Computed values

Crystal, Symmetry, Method, Reflectivity (450 nm) [%], Reflectivity (550 nm) [%], Reflectivity (633 nm) [%], Reflectivity (650 nm) [%]
Mg₃Pt₂, C2/m, DFT (r2SCAN), 63, 67, 72, 73
Pd₆AuGe, P4/mmm, DFT (r2SCAN), 56, 59, 61, 61
Na2Pt3In, R-3m, DFT (r2SCAN), 54, 59, 58, 59
SnTaSe₂, C2, DFT (r2SCAN), 37, 44, 43, 45
Sc₆Pb₅, Ibam, DFT (r2SCAN), 47, 50, 52, 52
CaZnAl₂, Cmcm, DFT (r2SCAN), 63, 61, 62, 61
Mg5AgIn4, P4/mmm, DFT (r2SCAN), 79, 84, 85, 85
Ni₆Ga₂H, Fm3̄m, DFT (r2SCAN), 59, 71, 70, 71
Y₆Mg₅Al, Cmmm, DFT (r2SCAN), 54, 55, 55, 55
Y₂MoRu₅B₂, P4/mbm, DFT (r2SCAN), 58, 58, 56, 55
RhPt₃Bi₄, P2/m, DFT (r2SCAN), 58, 65, 70, 71
Cu4Ga3, R-3, DFT (r2SCAN), 74, 73, 74, 74
Sr₂Cu₅Au₁₂, R3̄m, DFT (r2SCAN), 48, 59, 71, 74
Nb4NiGe, P4/mcc, DFT (r2SCAN), 53, 57, 60, 60
Ba₂Ir₂ZnSn₃, Cm, DFT (r2SCAN), 39, 40, 46, 48
Zr₂Ni₄GaSb, P3̄m1, DFT (r2SCAN), 51, 48, 45, 45
PdCuSb4, P21/c, DFT (r2SCAN), 68, 65, 65, 65
MgPtZn₂, Fm3̄m, DFT (r2SCAN), 32, 71, 88, 89
Ti₂TaCo₃, P4/mmm, DFT (r2SCAN), 52, 48, 48, 48
MgAuSb, F4̄3m, DFT (r2SCAN), 46, 45, 41, 41
AgIn₂, Cmmm, DFT (r2SCAN), 82, 83, 82, 81
Mg₈Ni₂Rh, C2/m, DFT (r2SCAN), 65, 56, 56, 57
Sc₄NiC₂Bi, P6̄m2, DFT (r2SCAN), 43, 50, 47, 48
filled skutterudite CaRu₄As₁₂, -, DFT (r2SCAN), 47, 48, 43, 42
YPtAl11, C2/m, DFT (r2SCAN), 74, 76, 78, 78
Ag₃ZnSn, P2₁/m, DFT (r2SCAN), 65, 72, 75, 76
YRhAl₅, P4/mmm, DFT (r2SCAN), 50, 53, 54, 54
Cu₄Au₅Ge, P4/mmm, DFT (r2SCAN), 58, 67, 73, 74
ScAg₃In, Cmcm, DFT (r2SCAN), 48, 50, 57, 58
YPd₂Ag, P4/mmm, DFT (r2SCAN), 53, 55, 56, 56
Mg2RhZn6, P-3m1, DFT (r2SCAN), 64, 64, 71, 72
MoAs₄, C2/c, DFT (r2SCAN), 48, 45, 44, 44